DFT results

Within HSE, Zn3SnPb2As3Sb3 (space group Cm) is found to have a V/N of 29.3 Å3/atom.